Calculations on the reaction [C5H6O2]H* + HfCpCl3 → [C5H6O2]Hf(C5H5)Cl2* + HCl (HfCpCl3 = trichloro(cyclopentadienyl)hafnium) at a full inhibitor layer of acetylacetone (enol) (bound by Hacac → C5H7O2* + ½ H2; 2.5 per nm²) on bare Ru(0001) (1.57 nm² cell, gas at 10 Pa) with transition-state theory on r2SCAN+rVV10 (remark: not checked against measurements; from a constrained structure, not a true saddle; the products lie above the transition state; with estimated vibrations) yield a log10 of the pre-exponential factor for the reaction from the adsorbed state in s⁻¹ at 250 °C of 12.0 and a common logarithm of the forward reaction rate coefficient (per second, from the adsorbed state) at 250 °C of 8.3.
With transition-state theory on r2SCAN+rVV10, we obtain for the reaction [C11H19O2]* + Ru(tmm)(CO)3 → [C11H19O2]Ru(tmm)(CO)2* + CO (Ru(tmm)(CO)3 = tricarbonyl(trimethylenemethane)ruthenium) at a full inhibitor layer of 2,2,6,6-tetramethyl-3,5-heptanedione (enol) (bound by Hthd + OH* → C11H19O2* + H2O; 1.4 per nm²) on amorphous SiO2 with 4.1 OH per nm² (1.45 nm² cell, gas at 10 Pa) (remark: not checked against measurements; an unconfirmed saddle; one patch of a glass that a learned potential made; the reference layer relaxed to a lower form; the slab has a lower form; with estimated vibrations) a log10 of the pre-exponential factor for the reaction from the adsorbed state in s⁻¹ at 250 °C of 11.9 and a common logarithm of the forward reaction rate coefficient (per second, from the adsorbed state) at 250 °C of -11.5.
With transition-state theory on r2SCAN+rVV10, we obtain for the reaction Mo(NtBu)2(NMe2)2 → Mo(NtBu)(NMe2)2* + NtBu* (Mo(NtBu)2(NMe2)2 = bis(tert-butylimido)bis(dimethylamido)molybdenum) at a full inhibitor layer of trimethoxy(propyl)silane (bound by Si(nPr)(OMe)3 → SiC5H13O2* + CH2O* + ½ H2; 2.0 per nm²), less one molecule per cell, on clean (110) facet of W (in-plane cell area 1.48 nm², pressure of the gas 10 Pa) (remark: not checked against measurements; a higher saddle may lie on the way; the reference layer relaxed to a lower form; with estimated vibrations) a log10 of the pre-exponential factor for the reaction from the adsorbed state in s⁻¹ at 250 °C of 13.0 and a common logarithm of the forward reaction rate coefficient (per second, from the adsorbed state) at 250 °C of -4.6.